DFT results

According to r²SCAN, Ti4InC2Bi (space group P-6m2) has a reflectance at 450 nm of 41 %, a reflectance at 550 nm of 52 %, a reflectance at 633 nm of 55 % and a reflectance at 650 nm of 56 %.

At the r²SCAN level, Y2CoCuAl4 (space group Amm2) shows a reflectance at 450 nm of 52 %, a reflectance at 550 nm of 53 %, a reflectance at 633 nm of 54 % and a reflectance at 650 nm of 55 %.

At the r²SCAN level, Mg12ZnGa3 (space group P4/mmm) shows a reflectance at 450 nm of 81 %, a reflectance at 550 nm of 81 %, a reflectance at 633 nm of 84 % and a reflectance at 650 nm of 84 %.

According to r²SCAN+rVV10, BiNi2Te2 (space group P63/mmc) has a reflectance at 450 nm of 55 %, a reflectance at 550 nm of 54 %, a reflectance at 633 nm of 57 % and a reflectance at 650 nm of 57 %.

At the r²SCAN level, Hf3Zr2Sn (space group Cmmm) shows a reflectance at 450 nm of 53 %, a reflectance at 550 nm of 49 %, a reflectance at 633 nm of 52 % and a reflectance at 650 nm of 54 %.

According to r²SCAN, Mg2Rh5ZnP2 (space group P4/mbm) has a reflectance at 450 nm of 48 %, a reflectance at 550 nm of 52 %, a reflectance at 633 nm of 55 % and a reflectance at 650 nm of 55 %.

According to r²SCAN, ScPd2Au2 (space group C2/m) has a reflectance at 450 nm of 47 %, a reflectance at 550 nm of 52 %, a reflectance at 633 nm of 48 % and a reflectance at 650 nm of 47 %.

At the r²SCAN level, Mg13Al16 (space group I-43m) shows a reflectance at 450 nm of 87 %, a reflectance at 550 nm of 87 %, a reflectance at 633 nm of 85 % and a reflectance at 650 nm of 85 %.

According to r²SCAN, Y5Al2Bi (space group I4/mcm) has a reflectance at 450 nm of 36 %, a reflectance at 550 nm of 45 %, a reflectance at 633 nm of 50 % and a reflectance at 650 nm of 51 %.

According to r²SCAN, BaNi3Ag2 (space group P6/mmm) has a reflectance at 450 nm of 50 %, a reflectance at 550 nm of 53 %, a reflectance at 633 nm of 55 % and a reflectance at 650 nm of 55 %.

According to r²SCAN, LaNi2AsN (space group Cmcm) has a reflectance at 450 nm of 39 %, a reflectance at 550 nm of 40 %, a reflectance at 633 nm of 46 % and a reflectance at 650 nm of 47 %.

According to r²SCAN, V2Ni6Rh (space group C2/m) has a reflectance at 450 nm of 71 %, a reflectance at 550 nm of 71 %, a reflectance at 633 nm of 69 % and a reflectance at 650 nm of 69 %.

At the r²SCAN level, Ca2Au5Zn5 (space group Pmmm) shows a reflectance at 450 nm of 62 %, a reflectance at 550 nm of 72 %, a reflectance at 633 nm of 77 % and a reflectance at 650 nm of 77 %.

At the r²SCAN level, Sr2Pd3PtSn4 (space group P-4m2) shows a reflectance at 450 nm of 45 %, a reflectance at 550 nm of 62 %, a reflectance at 633 nm of 70 % and a reflectance at 650 nm of 71 %.

At the r²SCAN level, Sr4CaGe3 (space group I4/mcm) shows a reflectance at 450 nm of 50 %, a reflectance at 550 nm of 50 %, a reflectance at 633 nm of 40 % and a reflectance at 650 nm of 40 %.

At the r²SCAN level, La3Ni2Si4 (space group C2/m) shows a reflectance at 450 nm of 44 %, a reflectance at 550 nm of 42 %, a reflectance at 633 nm of 41 % and a reflectance at 650 nm of 41 %.

At the r²SCAN level, TiGaAl (space group I41/amd) shows a reflectance at 450 nm of 46 %, a reflectance at 550 nm of 54 %, a reflectance at 633 nm of 54 % and a reflectance at 650 nm of 54 %.

At the r²SCAN+rVV10 level, InSnSe (space group P-3m1) shows a reflectance at 450 nm of 42 %, a reflectance at 550 nm of 38 %, a reflectance at 633 nm of 35 % and a reflectance at 650 nm of 34 %.

At the r²SCAN level, Hf4C3S (space group P63/mmc) shows a reflectance at 450 nm of 30 %, a reflectance at 550 nm of 41 %, a reflectance at 633 nm of 53 % and a reflectance at 650 nm of 55 %.

According to r²SCAN, La4PtAl (space group P21/m) has a reflectance at 450 nm of 57 %, a reflectance at 550 nm of 65 %, a reflectance at 633 nm of 65 % and a reflectance at 650 nm of 65 %.

At the r²SCAN level, Mn2Rh4GaGe (space group R-3m) shows a reflectance at 450 nm of 46 %, a reflectance at 550 nm of 48 %, a reflectance at 633 nm of 51 % and a reflectance at 650 nm of 51 %.

According to r²SCAN, Ca3Pt2Ga9 (space group Immm) has a reflectance at 450 nm of 56 %, a reflectance at 550 nm of 60 %, a reflectance at 633 nm of 60 % and a reflectance at 650 nm of 61 %.

According to r²SCAN, Ba3Ga2Si3 (space group Cmcm) has a reflectance at 450 nm of 49 %, a reflectance at 550 nm of 48 %, a reflectance at 633 nm of 46 % and a reflectance at 650 nm of 45 %.

According to r²SCAN, MgAu2In2 (space group Pmmn) has a reflectance at 450 nm of 63 %, a reflectance at 550 nm of 64 %, a reflectance at 633 nm of 68 % and a reflectance at 650 nm of 69 %.